Computed values

When N on O's site next to a vacancy of La in hexagonal La2O3 [P-3m1] (in its lowest form at each charge) is calculated with DD-r2SCAN (remark: not checked against measurements), the defect relaxation volume in charge state +1 at E<sub>F</sub> = E<sub>VBM</sub> is 2.7 Å^3 and the charge-state +1 relaxation volume, Fermi level pinned to the conduction band edge is 3.2 Å^3.

When Au on Si's site in β-Si3N4 [P63/m] (net spin 1 μB at charge -2 and 0 μB at charge -3) is calculated with HISS (remark: such values missed their lab check), the vertical PL energy, conduction band electron captured by the defect at q = -2 is 1.73 eV, the E<sub>opt</sub> (vertical), electron photoionization to the conduction band from charge -3 is 3.66 eV, the vertical emission energy for radiative capture of a hole by the defect in charge state -3 is 2.97 eV and the vertical valence-band-to-defect transition energy, initial charge -2 is 4.89 eV.

We ran r2SCAN+rVV10 on an unsupported (100) nanosheet comprising 6 cationic layers of antipolar Pbca-HfO<sub>2</sub> (Miller indices refer to a 10.0 × 5.2 × 5.0 Å cell, 1 O per 26 Å² cell on each surface replaced by 2 Cl each) (remark: not checked against measurements) and found that its average metal–chlorine bond distance for surface Cl bonded to 2 cations is 2.60 angstrom, its ⟨q<sub>Bader</sub>⟩ of surface Cl_2c is -0.63 e, its average metal–oxygen bond distance for surface O bonded to 2 cations is 1.91 angstrom, its ⟨q<sub>Bader</sub>⟩ of surface O_2c is -1.15 e, its average metal–oxygen bond distance for surface O bonded to 4 cations is 2.17 angstrom and its ⟨q<sub>Bader</sub>⟩ of surface O_4c is -1.35 e.

We ran HSE06 on oxygen interstitial (O_i) in a-In-Ga-Zn-O with In:Ga:Zn = 1:2:1 (at a site where it rests at charge 0 as a peroxide ion, with O bonded to Ga at 1.93 Å, Zn at 2.11 Å, and O bonded to Ga at 1.93 Å, In at 2.23 Å, Fermi level at the conduction band minimum, against ½O2) (remark: a learned potential made the glass; not checked against measurements, and a related check on crystals missed; one site in one model) and found that its formation energy at charge 0 is 1.19 eV and its formation energy at charge -2 is -1.09 eV.

We ran r2SCAN-D4//PBE0-D3(BJ) on the gas-phase reaction Al(C2H5)2Cp → AlH(C2H5)Cp + C2H4 (remark: the same calculation in ωB97M-V missed its lab check) and found that its heat of reaction, ΔH, at 298 K is 124.2 kJ/mol.

When Ge on Ga's site next to a vacancy of Ga in wurtzite GaN [P63mc] (charge -1, spin 1/2, about Cs symmetry, nucleus: Ga with 4 N at 1.92 to 1.97 Å, 1.92 Å from the atom with the most spin) is calculated with DD-PBE0 on HSE06 geometries (remark: the isotropic part lacks core polarization), the ⁶⁹Ga isotropic hyperfine coupling is -92.8 MHz and the ⁶⁹Ga anisotropic hyperfine parameter b (A∥ = a + 2b) is 0.96 MHz.

When a Zn atom (bonded to 4 O at 1.95 to 2.04 Å) (the lower in coupling of 2 such) in amorphous In-Ga-Zn-O (In:Ga:Zn = 5:1:6) (melt-quench model no. 4, without defects) is calculated with r²SCAN (remark: such values missed their lab check; a learned potential made the glass), the ⁶⁷Zn quadrupolar coupling constant C_Q is 10.3 MHz and the η (EFG) is 0.26.

We ran HSE06 on r2SCAN geometries on an O atom (of a hydroxyl; neighbours Zn at 2.20 Å (which has 4 O), In at 2.21 Å (5 O), In at 2.26 Å (5 O); H at 0.975 Å; 0.97 Å from the defect) at interstitial H (charge +1; as a hydroxyl; nearest metals Zn at 2.6 Å, In at 2.6 Å, In at 2.7 Å, Zn at 2.9 Å and Zn at 3.1 Å) in a-InGaZnO<sub>4</sub> at a low density of 5.24 g/cm³ (remark: such values missed their lab check; a learned potential made the glass) and found that its ¹⁷O quadrupole coupling constant (C_Q) is -5.87 MHz and its η (EFG) is 0.54.